{"compound": "AgAl4Cu2Ir", "space_group": "No. 156", "system": "ε_[0001] = +1.6%, uniaxial", "method": "rSCAN", "density of states within about 0.2 eV of the Fermi level [states/eV per atom]": 0.222}
{"compound": "Al4Au2Sc3", "space_group": "No. 12", "method": "r2SCAN+SOC", "formation energy [eV per atom]": -0.7}
{"compound": "CaCo2Si2", "space_group": "No. 139", "method": "DFT-HSE06", "density of states within about 0.2 eV of the Fermi level [states/eV per atom]": 0.220, "shear modulus (Hill average) [GPa]": 95.58, "Young's modulus (Hill average) [GPa]": 226.5, "elastic constant C11 [GPa]": 278.3, "elastic constant C12 [GPa]": 61.08, "elastic constant C13 [GPa]": 64.24}
{"compound": "Bi2Ga2S3Te3", "space_group": "No. 6", "method": "r2SCAN+rVV10", "remark": "doubtful: the gap is so narrow that the bands may be inverted", "mean electron effective mass [electron masses]": 0.19}